First-principles data

Task: estimate the PBEsol result for FeCo2GaC (P4/mmm).
Answer: mean density of states in a window of roughly ±0.4 eV centred on EF 0.888 states/eV per atom, spin polarisation in the vicinity of the Fermi level -17.54 %, maximum zone-centre phonon frequency ω_max of the modelled cell 816.8 cm^-1 and maximum atom-resolved spin moment 0.411 μ_B

Q: What does PBEsol give for Sn3Fe6Si2Ge (Immm, #71)?
A: The mean density of states in a window of roughly ±0.4 eV centred on EF is 0.757 states/eV per atom, the GH is 30.26 GPa, the VRH-averaged elastic modulus E is 86.20 GPa, the maximum zone-centre phonon frequency ω_max of the modelled cell is 284.6 cm^-1, the ΔH_mix relative to Fe2SnGe (Fm-3m) and Fe2SnSi (Fm-3m) is 4.519 meV/atom and the Voigt-Reuss-Hill Poisson ratio ν_VRH is 0.424.

Task: estimate the SCAN result for Nb3Pd (Pm-3n).
Answer: mean density of states in a window of roughly ±0.4 eV centred on EF 1.083 states/eV per atom

Task: estimate the r2SCAN result for ordered Ta0.75Nb0.25W1.5Mo0.5 (Immm, #71).
Answer: mean density of states in a window of roughly ±0.4 eV centred on EF 0.474 states/eV per atom

Q: What does r2SCAN give for ordered Mg0.75Cd0.25ZnZr (I4mm, #107)?
A: The mean density of states in a window of roughly ±0.4 eV centred on EF is 0.534 states/eV per atom, the maximum zone-centre phonon frequency ω_max of the modelled cell is 270.2 cm^-1 and the ΔH_mix relative to MgZrZn (P4/nmm) and CdZrZn (P4/nmm) is -15.49 meV/atom.

Q: What does rVV10 give for In6S2Se2Te5 (C2/m, #12) (fixed Sb6S2Se2Te5 cell)?
A: The mean density of states in a window of roughly ±0.4 eV centred on EF is 0.321 states/eV per atom.

Q: What does MS1 give for Ga7P3Bi2Sb2 (R3m, #160) (fixed In7P3Bi2Sb2 cell)?
A: The mean density of states in a window of roughly ±0.4 eV centred on EF is 0.153 states/eV per atom.

Q: What does HSE06 give for ordered Zr0.75Hf0.25Al2 (P3m1, #156)?
A: The mean density of states in a window of roughly ±0.4 eV centred on EF is 0.263 states/eV per atom.